First-principles data

[transition-state theory on HSE06-D3(BJ) on r2SCAN+rVV10 geometries] one Br atom on free-standing graphene with a divacancy whose 4 rim atoms are replaced by N and O in turn (remark: not checked against measurements; bonds of the sheet break open; the atom probably desorbs more easily than it passes; rough, by a factor of ten or more; no tunnelling): decimal logarithm of the 25 °C crossing rate in s⁻¹ over the through-sheet barrier from the as-landed state = -43.0, decimal logarithm of the 400 °C crossing rate in s⁻¹ over the through-sheet barrier from the as-landed state = -12.8
[transition-state theory on HSE06-D3(BJ) on r2SCAN+rVV10 geometries] one F atom on free-standing graphene with a divacancy whose 4 rim atoms are replaced by O (remark: not checked against measurements; the atom probably desorbs more easily than it passes; rough, by a factor of ten or more; no tunnelling): decimal logarithm of the 25 °C crossing rate in s⁻¹ over the through-sheet barrier from the as-landed state = -67.7, decimal logarithm of the 400 °C crossing rate in s⁻¹ over the through-sheet barrier from the as-landed state = -22.8
[transition-state theory on r2SCAN+rVV10] one Se atom on freestanding graphene with a single-ring hole passivated by 6 H atoms, one on each rim atom (remark: not checked against measurements; the atom probably desorbs more easily than it passes; rough, by a factor of ten or more; no tunnelling): decimal logarithm of the 25 °C crossing rate in s⁻¹ over the through-sheet barrier from the as-landed state = -8.5, log₁₀ of the TST pre-exponential factor in s⁻¹ for through-sheet crossing from the landing site, 25 °C = 12.3, decimal logarithm of the 400 °C crossing rate in s⁻¹ over the through-sheet barrier from the as-landed state = 3.1, log₁₀ of the TST pre-exponential factor in s⁻¹ for through-sheet crossing from the landing site, 400 °C = 12.3